When Tl2CdMnCl6 (space group R-3) is calculated with r²SCAN+U+rVV10, the abs(C_Q) for Mn is 3.26 MHz, the frequency of the uppermost Mn NQR line is 0.978 MHz, the electric field gradient V_zz at Cl is 9.53 ×10²¹ V/m², the asymmetry parameter of the electric field gradient at Cl is 0.07, the abs(C_Q) for Cl is 18.8 MHz and the frequency of the uppermost Cl NQR line is 9.42 MHz.
When ScZr2Zn (space group No. 139) is calculated with DFT (r2SCAN), the abs(C_Q) for Zn is 6.58 MHz and the frequency of the uppermost Zn NQR line is 1.97 MHz.
When EuCuGa3 (space group No. 107) is calculated with DFT (r2SCAN), the abs(C_Q) for Cu is 2.68 MHz and the frequency of the uppermost Cu NQR line is 1.35 MHz.
When La2Pd4Zn3Al (space group No. 115) is calculated with DFT (r2SCAN), the abs(C_Q) for Al is 3.20 MHz and the frequency of the uppermost Al NQR line is 0.960 MHz.
We ran r²SCAN+rVV10 on C14H12Br2HgN2O4 (space group No. 15) and found that its abs(C_Q) for Br is 306 MHz and its frequency of the uppermost Br NQR line is 153 MHz.
We ran r²SCAN+U+rVV10 on KCoRhCl6 (space group No. 5) and found that its abs(C_Q) for Co is 85.7 MHz, its frequency of the uppermost Co NQR line is 18.4 MHz, its electric field gradient V_zz at Rh is 1.02 ×10²¹ V/m² and its asymmetry parameter of the electric field gradient at Rh is 0.16.
We ran r²SCAN+rVV10 on calcium zirconium selenide (CaZrSe3) (space group No. 62) and found that its abs(C_Q) for Zr is 15.0 MHz and its frequency of the uppermost Zr NQR line is 4.03 MHz.
We ran DFT (r2SCAN) on Nb5ZnSb2 (space group No. 140) and found that its abs(C_Q) for Sb is 177 MHz and its frequency of the uppermost Sb NQR line is 52.2 MHz.
When BaZn3 (space group No. 194) is calculated with DFT (r2SCAN), the abs(C_Q) for Zn is 5.05 MHz and the frequency of the uppermost Zn NQR line is 1.46 MHz.
We ran DFT (r2SCAN) on CrCoAs (space group Pnma) and found that its abs(C_Q) for Co is 11.7 MHz, its frequency of the uppermost Co NQR line is 2.48 MHz, its electric field gradient V_zz at As is 4.38 ×10²¹ V/m², its asymmetry parameter of the electric field gradient at As is 0.35, its abs(C_Q) for As is 32.9 MHz and its frequency of the uppermost As NQR line is 16.8 MHz.
When dittmarite-type KNiPO4·H2O is calculated with r²SCAN+U, the abs(C_Q) for Ni is 4.79 MHz, the frequency of the uppermost Ni NQR line is 2.40 MHz, the electric field gradient V_zz at H is 3.59 ×10²¹ V/m², the asymmetry parameter of the electric field gradient at H is 0.06, the abs(C_Q) for H is 0.248 MHz and the frequency of the uppermost H NQR line is 0.190 MHz.
We ran DFT (r2SCAN) on La3Mg3PdAu2 (space group P-62m) and found that its abs(C_Q) for Mg is 2.41 MHz and its frequency of the uppermost Mg NQR line is 0.679 MHz.
We ran r²SCAN+rVV10 on Rb2LiSb (space group Cmcm) and found that its abs(C_Q) for Li is 0.361 MHz, its frequency of the uppermost Li NQR line is 0.181 MHz, its electric field gradient V_zz at Sb is 2.74 ×10²¹ V/m², its asymmetry parameter of the electric field gradient at Sb is 0.24, its abs(C_Q) for Sb is 36.0 MHz and its frequency of the uppermost Sb NQR line is 10.7 MHz.
When Mg6ZnCoO8 (space group No. 123) is calculated with r²SCAN+U, the abs(C_Q) for Co is 110 MHz and the frequency of the uppermost Co NQR line is 23.5 MHz.
When La2Ir4Ge3Sb (space group No. 115) is calculated with DFT (r2SCAN), the abs(C_Q) for Sb is 174 MHz and the frequency of the uppermost Sb NQR line is 52.2 MHz.
When Rb2NaRhH6 (space group No. 164) is calculated with DFT (r2SCAN), the abs(C_Q) for Na is 8.84 MHz, the frequency of the uppermost Na NQR line is 4.42 MHz, the electric field gradient V_zz at Rh is 2.51 ×10²¹ V/m², the asymmetry parameter of the electric field gradient at Rh is 0.00, the electric field gradient V_zz at H is 0.97 ×10²¹ V/m² and the asymmetry parameter of the electric field gradient at H is 0.14.
We ran r²SCAN+rVV10 on Nb3ICl7 (space group No. 156) and found that its abs(C_Q) for I is 294 MHz and its frequency of the uppermost I NQR line is 88.2 MHz.
When C24H48N2O2 (space group No. 2) is calculated with r²SCAN+rVV10, the abs(C_Q) for N is 4.42 MHz and the frequency of the uppermost N NQR line is 3.57 MHz.
When Sc2BiO (space group P4/nmm) is calculated with DFT (r2SCAN), the abs(C_Q) for O is 1.15 MHz and the frequency of the uppermost O NQR line is 0.344 MHz.
When Ti2AlC (space group No. 166) is calculated with DFT (r2SCAN), the abs(C_Q) for Al is 17.2 MHz, the frequency of the uppermost Al NQR line is 5.16 MHz, the electric field gradient V_zz at C is 0.18 ×10²¹ V/m² and the asymmetry parameter of the electric field gradient at C is 0.00.
When CsEuPSe4 (space group No. 11) is calculated with r²SCAN+rVV10, the abs(C_Q) for Eu is 171 MHz, the frequency of the uppermost Eu NQR line is 49.7 MHz, the electric field gradient V_zz at P is 0.58 ×10²¹ V/m² and the asymmetry parameter of the electric field gradient at P is 0.33.
We ran DFT (r2SCAN) on HfCoZn11 (space group C2/m) and found that its abs(C_Q) for Co is 35.7 MHz and its frequency of the uppermost Co NQR line is 7.56 MHz.
When La2Pt4ZnGe3 (space group No. 115) is calculated with DFT (r2SCAN), the abs(C_Q) for Zn is 5.31 MHz and the frequency of the uppermost Zn NQR line is 1.59 MHz.
We ran DFT (r2SCAN) on Ti2V2Ga3 (space group No. 65) and found that its abs(C_Q) for V is 1.74 MHz and its frequency of the uppermost V NQR line is 0.346 MHz.